{"formula": "RePbF6", "sg": "R-3", "xc": "GGA-PBEsol", "volume [Å³/atom]": 17.3}